First-principles data

We ran transition-state theory on HSE06-D3(BJ)//r²SCAN+rVV10 on the reaction C2H2(g) → C2H2* (addition to dangling bonds; one C atom bonds to each site) at the two atoms of one dimer (bare Ge and bare Ge) on otherwise H-covered Si(001)-2×1 (2.36 nm² cell) (remark: r2SCAN+rVV10 missed its lab check on barriers) and found that its log10 of the rate of crossing the barrier in s⁻¹ (from the gas at 1 Torr, per free site, 400 °C) is 4.5, its log10 of the rate of crossing the barrier in s⁻¹ (from the gas at 1 Torr, per free site, 600 °C) is 4.2, its log10 of the rate of crossing the barrier in s⁻¹ (from the gas at 1 Torr, per free site, 800 °C) is 4.0, its log10 of the rate of crossing the barrier in s⁻¹ (from the gas at 1 Torr, per free site, 1000 °C) is 3.9, its log10 of the rate constant of crossing the barrier in s⁻¹ (from the adsorbed state, 400 °C) is 9.9 and its log10 of the rate constant of crossing the barrier in s⁻¹ (from the adsorbed state, 600 °C) is 10.4.
We ran transition-state theory on ωB97M-V//r²SCAN+rVV10 on the reaction N-SiH2Cl* + NH3 → N-SiH2(NH2)* + HCl (co-reactant's ligand exchange; following N-H* + SiH2Cl2 → N-SiH2Cl* + HCl; the grafted Si is bonded to one NH of the surface) on β-Si₃N₄(0001), surface coverage 6.0 NH₂ nm⁻² and 6.0 NH nm⁻² (1.50 nm² slab cell) (remark: r2SCAN+rVV10 missed its lab check on barriers; the products lie above the transition state) and found that its log10 of the rate of crossing the barrier in s⁻¹ (from the gas at 1 Torr, per free site, 100 °C) is -1.9, its log10 of the rate of crossing the barrier in s⁻¹ (from the gas at 1 Torr, per free site, 200 °C) is -1.0, its log10 of the rate of crossing the barrier in s⁻¹ (from the gas at 1 Torr, per free site, 300 °C) is -0.4, its log10 of the rate of crossing the barrier in s⁻¹ (from the gas at 1 Torr, per free site, 400 °C) is 0.0, its log10 of the rate constant of crossing the barrier in s⁻¹ (from the adsorbed state, 100 °C) is 4.6 and its log10 of the rate constant of crossing the barrier in s⁻¹ (from the adsorbed state, 200 °C) is 6.1.
We ran transition-state theory on RPBE//r²SCAN+rVV10 on the etch step (*O)2(*SiH)SiH + HCl(g) → (*O)2SiHCl + *SiH2 (HCl breaking the Si-Si dimer bond; O inserted in two of its back bonds) on Si(100)-(2×1), with one H on each dimer atom (1.18 nm² cell) (remark: r2SCAN+rVV10 missed its lab check on barriers) and found that its log10 of the rate of crossing the barrier in s⁻¹ (from the gas at 1 Torr, per free site, 25 °C) is -21.5, its log10 of the rate of crossing the barrier in s⁻¹ (from the gas at 1 Torr, per free site, 250 °C) is -10.9 and its log10 of the rate of crossing the barrier in s⁻¹ (from the gas at 1 Torr, per free site, 600 °C) is -5.2.
When the etch step (*O)3SiF + COF2(g) → (*O)2SiF2 + *OCOF (COF2 breaking the Si-O back bond) on amorphous SiO₂ slab terminated with OH at an areal density of 4.1 nm⁻² (cleavage of the 1.63 Å bond of the Si initially coordinated by F at 1.58 Å and O at 1.60, 1.61 and 1.63 Å, cell area 1.45 nm²) is calculated with transition-state theory on HSE06-D3(BJ)//r²SCAN+rVV10 (remark: r2SCAN+rVV10 missed its lab check on barriers; one patch of a glass that a learned potential made; one site of one small amorphous model; the reference surface relaxed to a lower form; the surface is metastable, as it has a lower form), the log10 of the rate of crossing the barrier in s⁻¹ (from the gas at 1 Torr, per free site, 25 °C) is -28.6, the log10 of the rate of crossing the barrier in s⁻¹ (from the gas at 1 Torr, per free site, 250 °C) is -16.1, the log10 of the rate of crossing the barrier in s⁻¹ (from the gas at 1 Torr, per free site, 600 °C) is -9.3, the log10 of the rate constant of crossing the barrier in s⁻¹ (from the adsorbed state, 25 °C) is -23.8, the log10 of the rate constant of crossing the barrier in s⁻¹ (from the adsorbed state, 250 °C) is -8.9 and the log10 of the rate constant of crossing the barrier in s⁻¹ (from the adsorbed state, 600 °C) is -1.0.